Simulation summary

Calculations on a Ca-on-Si substitution (Ca_{Si}) in zinc-blende GeSi (space group F4̄3m) (ordered structure, charge state -2, off-center Ca, free-carrier scattering neglected, defect concentration 1 × 10²⁰ cm⁻³) with HSE06 (partly with r2SCAN force constants) + T-matrix and Boltzmann transport (remark: the same calculation in r2SCAN missed its lab check on dopants that give free carriers; from a small supercell, whose images affect the defect strongly; the real, disordered material conducts heat much less well) yield a lattice thermal conductivity (T = 300 K, boundary mean free path Λ_b = 20 nm) of 6.69 W/(m·K), a lattice thermal conductivity (T = 300 K, boundary mean free path Λ_b = 100 nm) of 11.8 W/(m·K) and a lattice thermal conductivity (T = 300 K, boundary mean free path Λ_b = 1000 nm) of 18.6 W/(m·K).
With r2SCAN + T-matrix and Boltzmann transport, we obtain for Au on In's site in ZnInGaO4 (space group R3m) (ordered model, charge +2, no free-carrier scattering, 1e20 defects/cm³, averaged over directions) (remark: this method missed its lab check on dopants that give free carriers; the change in the bonds probably reaches beyond the atoms calculated; the real, disordered material conducts heat much less well) a lattice thermal conductivity at room temperature with defect scattering from the mass difference only of 22.3 W/(m·K).
With r2SCAN + T-matrix and Boltzmann transport, we obtain for a La-on-Ga substitution (La_{Ga}) in monoclinic Ga₂O₃ (neutral defect on the octahedrally coordinated Ga site, orientation-averaged) (remark: this method missed its lab check) a lattice thermal conductivity κ_L (300 K, 1e17 defects/cm³) of 18.7 W/(m·K), a lattice thermal conductivity κ_L (300 K, 1e18 defects/cm³) of 18.6 W/(m·K), a lattice thermal conductivity (LTC) with 1 × 10^19 defects/cm^3 at room temperature of 17.4 W/(m·K), a lattice thermal conductivity (LTC) with 1 × 10^20 defects/cm^3 at room temperature of 12.7 W/(m·K) and a lattice thermal conductivity at room temperature for a defect concentration of 1 × 10²¹ cm⁻³ of 5.60 W/(m·K).
Calculations on Ga on Al's site in alpha-Al2O3 (space group R-3c) (charge -2, Ga relaxed off the site, no free-carrier scattering, averaged over directions) with HSE06 (partly with r2SCAN force constants) + T-matrix and Boltzmann transport (remark: the same calculation in r2SCAN missed its lab check on dopants that give free carriers; the defect's scattering is probably a little low; may not be converged in the phonon mesh) yield a lattice thermal conductivity κ_L (300 K, 1e17 defects/cm³) of 37.3 W/(m·K), a lattice thermal conductivity κ_L (300 K, 1e18 defects/cm³) of 37.0 W/(m·K), a lattice thermal conductivity (LTC) with 1 × 10^19 defects/cm^3 at room temperature of 35.0 W/(m·K), a lattice thermal conductivity (LTC) with 1 × 10^20 defects/cm^3 at room temperature of 25.6 W/(m·K) and a lattice thermal conductivity at room temperature for a defect concentration of 1 × 10²¹ cm⁻³ of 12.1 W/(m·K).
Calculations on a Si-on-As substitution (Si_{As}) in cubic AlAs (defect charge -1, concentration 1e20 cm⁻³, carrier-phonon scattering not included) with HSE06 (partly with r2SCAN force constants) + T-matrix and Boltzmann transport (remark: the same calculation in r2SCAN missed its lab check on dopants that give free carriers; the defect's scattering is probably a little low) yield a lattice thermal conductivity (T = 300 K, boundary mean free path Λ_b = 20 nm) of 8.41 W/(m·K), a lattice thermal conductivity (T = 300 K, boundary mean free path Λ_b = 100 nm) of 21.0 W/(m·K) and a lattice thermal conductivity (T = 300 K, boundary mean free path Λ_b = 1000 nm) of 44.3 W/(m·K).
Calculations on a Sb-on-Be substitution (Sb_{Be}) in wurtzite BeO (space group P6₃mc) (charge state +1, free-carrier scattering neglected, defect concentration 1 × 10²⁰ cm⁻³, directionally averaged) with HSE06 (partly with r2SCAN force constants) + T-matrix and Boltzmann transport (remark: the same calculation in r2SCAN missed its lab check on dopants that give free carriers; the defect's scattering is probably a little low) yield a lattice thermal conductivity (T = 300 K, boundary mean free path Λ_b = 20 nm) of 39.8 W/(m·K), a lattice thermal conductivity (T = 300 K, boundary mean free path Λ_b = 100 nm) of 75.8 W/(m·K) and a lattice thermal conductivity (T = 300 K, boundary mean free path Λ_b = 1000 nm) of 102 W/(m·K).
With r2SCAN + T-matrix and Boltzmann transport, we obtain for a P-on-O substitution (P_{O}) in cassiterite (SnO₂) (1E20 defects/cm3 of charge +5, P shifted off its lattice site (interstitial-like, adjacent vacancy), phonon scattering by carriers not included) (remark: this method missed its lab check on dopants that give free carriers; the defect's scattering is probably a little low; its structure depends on the supercell's size) a 300 K lattice thermal conductivity k_⊥c of 15.8 W/(m·K) and a κ_ph(300 K) along c of 23.6 W/(m·K).
Calculations on Br on C's site in C (space group Fd-3m) (charge +1, no free-carrier scattering, 1e20 defects/cm³) with r2SCAN + T-matrix and Boltzmann transport (remark: this method missed its lab check on dopants that give free carriers) yield a lattice thermal conductivity (T = 300 K, boundary mean free path Λ_b = 20 nm) of 58.0 W/(m·K), a lattice thermal conductivity (T = 300 K, boundary mean free path Λ_b = 100 nm) of 137 W/(m·K) and a lattice thermal conductivity (T = 300 K, boundary mean free path Λ_b = 1000 nm) of 226 W/(m·K).
With HSE06 (partly with r2SCAN force constants) + T-matrix and Boltzmann transport, we obtain for an Al-on-C substitution (Al_{C}) in 4H-SiC (space group P6₃mc) (4H, hexagonal carbon site, -1 charge state, defect density 1e20 cm⁻³, electron-phonon scattering neglected, isotropic average) (remark: the same calculation in r2SCAN missed its lab check on dopants that give free carriers; the defect's scattering is probably a little low; from a small supercell, whose images affect the defect strongly) a lattice thermal conductivity (T = 300 K, boundary mean free path Λ_b = 20 nm) of 23.7 W/(m·K), a lattice thermal conductivity (T = 300 K, boundary mean free path Λ_b = 100 nm) of 49.2 W/(m·K) and a lattice thermal conductivity (T = 300 K, boundary mean free path Λ_b = 1000 nm) of 95.1 W/(m·K).
Calculations on a P-on-B substitution (P_{B}) in zinc-blende BN (defect charge +2, concentration 1e20 cm⁻³, carrier-phonon scattering not included) with HSE06 (partly with r2SCAN force constants) + T-matrix and Boltzmann transport (remark: the same calculation in r2SCAN missed its lab check on dopants that give free carriers; the defect's scattering is probably a little low) yield a lattice thermal conductivity (T = 300 K, boundary mean free path Λ_b = 20 nm) of 59.5 W/(m·K), a lattice thermal conductivity (T = 300 K, boundary mean free path Λ_b = 100 nm) of 156 W/(m·K) and a lattice thermal conductivity (T = 300 K, boundary mean free path Λ_b = 1000 nm) of 326 W/(m·K).
With HSE06 (partly with r2SCAN force constants) + T-matrix and Boltzmann transport, we obtain for a Ge-on-Ga substitution (Ge_{Ga}) in ZB GaAs (defect charge +1, concentration 1e20 cm⁻³, carrier-phonon scattering not included) (remark: the same calculation in r2SCAN missed its lab check on dopants that give free carriers; the defect's scattering is probably a little low) a lattice thermal conductivity (T = 300 K, boundary mean free path Λ_b = 20 nm) of 7.06 W/(m·K), a lattice thermal conductivity (T = 300 K, boundary mean free path Λ_b = 100 nm) of 16.2 W/(m·K) and a lattice thermal conductivity (T = 300 K, boundary mean free path Λ_b = 1000 nm) of 31.2 W/(m·K).
With HSE06 (partly with r2SCAN force constants) + T-matrix and Boltzmann transport, we obtain for an Ag-on-In substitution (Ag_{In}) in cubic InP (space group F4̄3m) (defect charge -2, concentration 1e20 cm⁻³, carrier-phonon scattering not included) (remark: the same calculation in r2SCAN missed its lab check on dopants that give free carriers; the change in the bonds probably reaches beyond the atoms calculated) a lattice thermal conductivity at room temperature with defect scattering from the mass difference only of 70.6 W/(m·K).
Calculations on a C-on-Hf substitution (C_{Hf}) in baddeleyite-type HfO₂ (q = -4, C relaxed into a vacancy–C_i-like complex, phonon–electron scattering omitted, n_def = 1 × 10^20 cm^-3, directional avg.) with HSE06 (partly with r2SCAN force constants) + T-matrix and Boltzmann transport (remark: the same calculation in r2SCAN missed its lab check on dopants that give free carriers; the host's anharmonic force constants fit less well than usual) yield a lattice thermal conductivity at room temperature with defect scattering from the mass difference only of 12.2 W/(m·K).
With PBEsol (partly with r2SCAN force constants) + T-matrix and Boltzmann transport, we obtain for a substitutional S dopant (S_{Ge}) in alpha-Ge (charge state 0, 1×10²⁰ defects per cm³) (remark: the same calculation in r2SCAN missed its lab check; rough, as its electronic state depends on the k-points; the host's gap nearly or wholly closes in this functional; the force constants are rough) a lattice thermal conductivity at room temperature with defect scattering from the mass difference only of 46.4 W/(m·K) and a LTC at room temperature with the defect modelled solely by changes in interatomic force constants of 29.4 W/(m·K).
With r2SCAN + T-matrix and Boltzmann transport, we obtain for W on Ga's site in zinc-blende GaP (space group F-43m) (charge -1, no free-carrier scattering, 1e20 defects/cm³) (remark: this method missed its lab check on dopants that give free carriers) a lattice thermal conductivity at room temperature with defect scattering from the mass difference only of 36.9 W/(m·K).
With r2SCAN + T-matrix and Boltzmann transport, we obtain for interstitial Ni in MgO (space group Fm-3m) (neutral, 1e20 defects/cm³) (remark: this method missed its lab check; rough, as an atom is too loosely held to be harmonic) a lattice thermal conductivity at room temperature with defect scattering from force-constant changes only (defect mass neglected) of 31.7 W/(m·K).
Calculations on an As-on-Si substitution (As_{Si}) in β-Si₃N₄ (q = -1, As relaxed into a vacancy–As_i-like complex, phonon–electron scattering omitted, n_def = 1 × 10^20 cm^-3, directional avg.) with HSE06 (partly with r2SCAN force constants) + T-matrix and Boltzmann transport (remark: the same calculation in r2SCAN missed its lab check on dopants that give free carriers; the defect's scattering is probably a little low; may not be converged in the phonon mesh; this method makes the pure crystal's conductivity far too high) yield a lattice thermal conductivity (T = 300 K, boundary mean free path Λ_b = 20 nm) of 16.8 W/(m·K), a lattice thermal conductivity (T = 300 K, boundary mean free path Λ_b = 100 nm) of 30.5 W/(m·K) and a lattice thermal conductivity (T = 300 K, boundary mean free path Λ_b = 1000 nm) of 51.1 W/(m·K).
Calculations on interstitial Li in zinc-blende InAs (space group F-43m) (charge +1, no free-carrier scattering) with PBEsol (partly with r2SCAN force constants) + T-matrix and Boltzmann transport (remark: the same calculation in r2SCAN missed its lab check on dopants that give free carriers; the defect's scattering is probably a little low; the host's gap nearly or wholly closes in this functional) yield a lattice thermal conductivity κ_L (300 K, 1e17 defects/cm³) of 20.8 W/(m·K), a lattice thermal conductivity κ_L (300 K, 1e18 defects/cm³) of 20.7 W/(m·K), a lattice thermal conductivity (LTC) with 1 × 10^19 defects/cm^3 at room temperature of 20.2 W/(m·K), a lattice thermal conductivity (LTC) with 1 × 10^20 defects/cm^3 at room temperature of 16.8 W/(m·K) and a lattice thermal conductivity at room temperature for a defect concentration of 1 × 10²¹ cm⁻³ of 10.3 W/(m·K).
With HSE06 (partly with r2SCAN force constants) + T-matrix and Boltzmann transport, we obtain for interstitial Zn in diamond cubic Si (space group Fd-3m) (charge +1, 1 unpaired electron, no free-carrier scattering) (remark: the same calculation in r2SCAN missed its lab check on dopants that give free carriers; leaves out scattering by the defect's spin or reorientation) a lattice thermal conductivity κ_L (300 K, 1e17 defects/cm³) of 173 W/(m·K), a lattice thermal conductivity κ_L (300 K, 1e18 defects/cm³) of 167 W/(m·K), a lattice thermal conductivity (LTC) with 1 × 10^19 defects/cm^3 at room temperature of 141 W/(m·K), a lattice thermal conductivity (LTC) with 1 × 10^20 defects/cm^3 at room temperature of 81.1 W/(m·K) and a lattice thermal conductivity at room temperature for a defect concentration of 1 × 10²¹ cm⁻³ of 30.8 W/(m·K).
With HSE06 (partly with r2SCAN force constants) + T-matrix and Boltzmann transport, we obtain for Pt on Al's site in wurtzite AlN (space group P63mc) (charge -3, Pt relaxed off the site, no free-carrier scattering, 1e20 defects/cm³, averaged over directions) (remark: the same calculation in r2SCAN missed its lab check on dopants that give free carriers; the defect's scattering is probably a little low) a LTC at room temperature with the defect modelled solely by changes in interatomic force constants of 128 W/(m·K).
With r2SCAN + T-matrix and Boltzmann transport, we obtain for a Mg-on-Zn substitution (Mg_{Zn}) in wurtzite ZnO (neutral defects, 1 × 10²⁰ cm⁻³, directionally averaged) (remark: this method missed its lab check) a lattice thermal conductivity at room temperature with defect scattering from the mass difference only of 44.0 W/(m·K) and a LTC at room temperature with the defect modelled solely by changes in interatomic force constants of 47.0 W/(m·K).
Calculations on zinc-blende AlP with PBEsol (partly with r2SCAN force constants) + Boltzmann transport (3- and 4-phonon and isotope scattering) (remark: only informally compared with measurements) yield a lattice thermal conductivity (T = 300 K, boundary mean free path Λ_b = 20 nm) of 12.0 W/(m·K), a lattice thermal conductivity (T = 300 K, boundary mean free path Λ_b = 100 nm) of 28.5 W/(m·K) and a lattice thermal conductivity (T = 300 K, boundary mean free path Λ_b = 1000 nm) of 57.0 W/(m·K).
Calculations on the Na interstitial (Naᵢ) in cubic BAs (defect charge +1, concentration 1e20 cm⁻³, carrier-phonon scattering not included) with HSE06 (partly with r2SCAN force constants) + T-matrix and Boltzmann transport (remark: the same calculation in r2SCAN missed its lab check on dopants that give free carriers) yield a lattice thermal conductivity at room temperature with defect scattering from force-constant changes only (defect mass neglected) of 200 W/(m·K).
With HSE06 (partly with r2SCAN force constants) + T-matrix and Boltzmann transport, we obtain for a vacant In lattice site in w-InN (defect charge -3, concentration 1e20 cm⁻³, carrier-phonon scattering not included) (remark: the same calculation in r2SCAN missed its lab check on dopants that give free carriers; the defect's scattering is probably a little low; a lower structure may have been missed; this charge state may not be the stable one) a 300 K lattice thermal conductivity k_⊥c of 35.7 W/(m·K) and a κ_ph(300 K) along c of 38.4 W/(m·K).